Simulation summary

## MoSe2(0001) with an AgCl(100) overlayer
r2SCAN+rVV10 results
work per unit area to separate the interface into two free surfaces: 0.457 J/m²
shortest nearest-neighbor distance across the interface: 3.17 Å
interface dipole potential: 0.542 eV

## NbP(101) with a Na(110) overlayer, lattice match 2
r2SCAN+rVV10 results
shortest nearest-neighbor distance across the interface: 2.70 Å
ΔΦ (Na relative to NbP): -2.61 eV

## P63/mmc NbSe2(0001) on C2/m In2Ge2O7(110)
r2SCAN+rVV10 with HSE06 band edges results
remark: this method failed a lab check: a barrier's change between two metals on one substrate
n-type Schottky barrier: 1.28 eV
p-type Schottky barrier: 2.60 eV

## Hf4CN2 (#12)
r²SCAN results
crystallographic density D_x: 13.19 g/cm3
signed distance to the hull of all other phases (positive above): 102 meV atom⁻¹
cohesive energy per atom: 7.47 eV atom⁻¹
DOS at E_F: 0.25 per eV per atom

## BaSnO3(100) with a Pd(100) overlayer
r2SCAN+rVV10 results
remark: this method failed a lab check: work of separation
work per unit area to separate the interface into two free surfaces: 1.87 J/m²

## NbRu(101) with a RuAl(100) overlayer
r2SCAN+rVV10 results
work per unit area to separate the interface into two free surfaces: 5.69 J/m²
shortest nearest-neighbor distance across the interface: 2.45 Å
ΔΦ (RuAl relative to NbRu): -0.239 eV

## Zr3GeO8 (I-42m)
HSE results
calculated lowest direct bandgap: 5.93 eV

## CdO(100) with an Ag2SiS3(001) overlayer
r2SCAN+rVV10 results
work per unit area to separate the interface into two free surfaces: 0.642 J/m²
shortest nearest-neighbor distance across the interface: 2.31 Å
interface dipole potential: 0.310 eV

## KCl(100) with a NdN(100) overlayer
r2SCAN+rVV10 results
work per unit area to separate the interface into two free surfaces: 0.311 J/m²
shortest nearest-neighbor distance across the interface: 3.07 Å
interface dipole potential: 0.625 eV

## LaAlO3(11−20)–In(101) interface
r2SCAN+rVV10 with HSE06 band edges results
n-type Schottky barrier: 1.25 eV

## I23 Bi12GeO20(110) on Pca21 HfO2(110)
r2SCAN+rVV10 with HSE06 band edges results
valence band offset of Bi12GeO20 with respect to HfO2: 0.366 eV
conduction band offset of Bi12GeO20 with respect to HfO2: -2.30 eV

## GaAsO4(0001) with a Pt(111) overlayer, lattice match 2
r2SCAN+rVV10 results
remark: this method failed a lab check: work of separation
work per unit area to separate the interface into two free surfaces: 1.28 J/m²

## CaI2(0001) covered by Ba2CaWO6(101)
r2SCAN+rVV10 with HSE06 band edges results
valence band offset of Ba2CaWO6 with respect to CaI2: 2.32 eV
conduction band offset of Ba2CaWO6 with respect to CaI2: 2.29 eV

## CsH(100) with a hexagonal C(0001) overlayer
r2SCAN+rVV10 results
shortest nearest-neighbor distance across the interface: 3.47 Å
interface dipole potential: 1.26 eV

## Fm-3m PbTe(100) on P4/nmm BaHfN2(001)
r2SCAN+rVV10 with HSE06 band edges results
valence band offset of PbTe with respect to BaHfN2: -0.407 eV
conduction band offset of PbTe with respect to BaHfN2: -2.16 eV

## YOF(0001) with a PdSi(101) overlayer, lattice match 2
r2SCAN+rVV10 results
remark: this method failed a lab check: work of separation
work per unit area to separate the interface into two free surfaces: 0.415 J/m²

## Sn(100) on ZrSiO4(100) (zircon structure)
r2SCAN+rVV10 results
remark: this method failed a lab check: a work of adhesion's change between two substrates
reversible work per unit area to separate the interface into two free surfaces: 0.640 J/m²
interfacial work of adhesion (bounded above by 2γ of the metal): 0.638 J/m²
wetting angle θ: 85.7 °

## R32 Ni3Se2(01-12) on P21/c SrBiO3(010)
r2SCAN+rVV10 results
remark: this method failed a lab check: work of separation
work per unit area to separate the interface into two free surfaces: 1.04 J/m²

## single-layer GaSe supported on TaC(100)
r2SCAN+rVV10 results
work of separation without relaxation: 0.644 J/m²
interlayer distance: 2.92 Å
WF of the contact: 3.67 eV
vacuum level (VL) shift due to the added sheet: 0.0791 eV

## BiAlO3(11-20) with a KTaO3(110) overlayer
r2SCAN+rVV10 results
shortest nearest-neighbor distance across the interface: 1.91 Å

## ZrW2(100) with a HfW2(100) overlayer, lattice match 2
r2SCAN+rVV10 results
work per unit area to separate the interface into two free surfaces: 7.52 J/m²
shortest nearest-neighbor distance across the interface: 2.68 Å
ΔΦ (HfW2 relative to ZrW2): -0.320 eV

## P63/mmc Zn(0001) on R-3m La2GeI2(0001)
r2SCAN+rVV10 with HSE06 band edges results
remark: this method failed a lab check: a barrier's change between two metals on one substrate
n-type Schottky barrier: -0.00713 eV
p-type Schottky barrier: 0.643 eV

## I4/mmm Sr2TiO4(001) on Fm-3m PbSe(100)
r2SCAN+rVV10 results
work per unit area to separate the interface into two free surfaces: 0.566 J/m²
shortest nearest-neighbor distance across the interface: 2.26 Å
interface dipole potential: -1.28 eV

## P6/mmm CoSn(10-10) on P-6m2 LiPd(10-10)
r2SCAN+rVV10 results
shortest nearest-neighbor distance across the interface: 2.36 Å
ΔΦ (CoSn relative to LiPd): -0.178 eV

## Y8CN3(0001) slab (#166)
r²SCAN results
surface energy γ: 0.95 J/m²

## Zn0.6875Cd0.3125Se/Zn0.5625Mg0.4375S0.3125Se0.6875 on Zn0.875Cd0.125Se(001)
HSE06+SOC results
conduction band offset of Zn0.5625Mg0.4375S0.3125Se0.6875 with respect to Zn0.6875Cd0.3125Se: 0.498 eV
valence band offset of Zn0.6875Cd0.3125Se with respect to Zn0.5625Mg0.4375S0.3125Se0.6875: 0.562 eV
calculated E_g(Zn0.6875Cd0.3125Se): 1.90 eV
calculated E_g(Zn0.5625Mg0.4375S0.3125Se0.6875): 2.96 eV

## amorphous Er0.5Ta0.5O1.71N0.19 on 4H-SiC
r2SCAN with hybrid band edges results
remark: a learned potential made the glass; 4f levels left out
valence band discontinuity (barrier for holes from 4H-SiC into Er0.5Ta0.5O1.71N0.19): 1.77 eV

## Zn0.5Cd0.5Se/Hg0.125Zn0.125Cd0.3125Mg0.4375Se on InP(001)
HSE06+SOC results
conduction band offset of Hg0.125Zn0.125Cd0.3125Mg0.4375Se with respect to Zn0.5Cd0.5Se: 0.0362 eV
valence band offset of Zn0.5Cd0.5Se with respect to Hg0.125Zn0.125Cd0.3125Mg0.4375Se: 0.211 eV
calculated E_g(Zn0.5Cd0.5Se): 1.75 eV
calculated E_g(Hg0.125Zn0.125Cd0.3125Mg0.4375Se): 2.00 eV

## amorphous Al0.9Ca0.1O1.45 on GaN
r2SCAN with hybrid band edges results
remark: a learned potential made the glass; this method failed a lab check: barrier for electrons
conduction band discontinuity (Al0.9Ca0.1O1.45 minus GaN): 2.23 eV

## AlInAs2(100) [zincblende (110)] with a FeB(110) overlayer
r2SCAN+rVV10 results
shortest nearest-neighbor distance across the interface: 2.06 Å
interface dipole potential: 0.0402 eV

## Mg(0001) with a Hf(0001) overlayer
r2SCAN+rVV10 results
work per unit area to separate the interface into two free surfaces: 2.70 J/m²
shortest nearest-neighbor distance across the interface: 3.18 Å
ΔΦ (Hf relative to Mg): 0.787 eV

## InP(111)B with a Zn3P2(101) overlayer, lattice match 3
r2SCAN+rVV10 results
work per unit area to separate the interface into two free surfaces: 1.39 J/m²
shortest nearest-neighbor distance across the interface: 2.28 Å
interface dipole potential: -0.246 eV